First-principles data

According to optB88-vdW, HfS$_{2}$ in P6$_{3}$mc has a volume per atom of 22.4 Å^3/atom.
According to MACE-MPA-0 (machine-learned potential), wurtzite AlP ((0001) plane strained biaxially by +1%) has a volume per atom of 21.1 Å^3/atom.
At the DFT-PBE level, Sn2Zn3O5 in Imm2 shows a ΔH$_{f}$ of -1.17 eV per atom.
According to r²SCAN+rVV10, Sn3SSeTe in P3m1 has a min. optical phonon freq. at Γ (imag. as negative) of 33.07 cm^-1.
According to DFT-PBEsol, cubic perovskite CsSnI$_{3}$ (uniaxial ε_[111] = +2.4%, ε$_{⊥}$ = 0) (remark: doubtful) has a strain energy E$_{s}$ of 1.864 meV per atom.
According to DFT-PBEsol, ordered Zr$_{0.75}$Hf$_{0.25}$S$_{2}$ in P$\bar{4}$m2 has a ΔH$_{f}$ of -1.39 eV per atom.
At the DFT-PBEsol level, Ge$_{4}$WPbO$_{8}$ in P2/m shows an average Pb-site bond length (6 nearest neighbors) of 2.521 Å.
At the DFT (r2SCAN) level, ordered In$_{0.25}$Ga$_{0.75}$As$_{0.5}$Sb$_{0.5}$ in P3m1 shows a min. optical phonon freq. at Γ (imag. as negative) of 32.86 cm^-1.